{"formula": "one Cr atom on defective free-standing monolayer 1H-MoS₂ (a single V_S in the upper face) under 4% biaxial tension", "xc": "r2SCAN+rVV10", "remark": "this method missed its lab check; the top is a crossing of two electronic states", "energy at the top of the pass-through barrier, relative to the atom far from the sheet [eV]": -0.24, "energy at the through-sheet saddle point with respect to bulk chromium [eV]": 3.51, "energy difference between the penetration transition state and an adatom on the pristine sheet, positive if the transition state is higher [eV]": 1.62}
{"formula": "lone H atom on a substrate-free monolayer of hexagonal BN with one vacant N site", "case": "relaxed defect has inequivalent sides, one taken as the top", "xc": "RPBE-D3(0) on r2SCAN+rVV10 geometries", "remark": "r2SCAN+rVV10 missed the one such barrier measured; partly strain, at r2SCAN+rVV10's lattice constant", "ΔE from the free atom to the saddle point for through-sheet diffusion [eV]": -2.00, "saddle-point energy for passage through the sheet, referenced to ½ H₂ [eV]": 0.28, "transmission transition-state energy referenced to the adsorbed atom on the undefected layer [eV]": -1.95}